First-principles data

Crystal, System, Method, Remark, Energy (enthalpy) relative to AbBcA BaCcB stacking [meV per unit cell], Interlayer spacing between the facing atomic planes [Å]
bilayer of α-In2Se3 (fourfold side up) on α-In2Se3 (fourfold side down) in AbBcA AcBbA stacking, "out-of-plane pressure of 1 GPa, stacking labeled bottom to top, anions in uppercase", optB86b-vdW, "not checked against measurements; a layer's own planes slip at some shifts, so it may keep its form only by symmetry; sensitive to the choice of valence shells", 185.67, 3.588